DFT results

gaseous Ru(C5H6ClO2)3 (C5H6ClO2 has SMILES CC(=O)C(Cl)=C(C)[O-]), from the crystal with space group C2/c, 2 formula units per primitive cell, hypothetical packing copied from the Fe analogue / rev-vdW-DF2 / μ 0.18 D / mean Ru–O bond distance 1.995 Å
pair of neutral Ti and Os atoms in vacuum, lowest electronic state found, positive if the Os end is positive / scalar-relativistic r2SCAN / μ at 1.3 Å separation -3.97 D / μ at 1.4 Å separation -3.82 D / μ at 1.5 Å separation -3.70 D / μ at 1.6 Å separation -3.66 D / μ at 1.8 Å separation -3.82 D
pair of neutral Mg and Co atoms in vacuum, lowest electronic state found, positive if the Co end is positive / scalar-relativistic r2SCAN / μ at 1 Å separation 3.20 D / μ at 1.1 Å separation 2.31 D / μ at 1.2 Å separation 0.95 D / μ at 1.3 Å separation 0.01 D / μ at 1.4 Å separation 0.79 D / μ at 1.5 Å separation 0.54 D
gaseous RuO3(OB(OSiH3)2)(OH) / ωB97X-D3(BJ) (remark: a species has a lower, rearranged form) / μ 0.89 D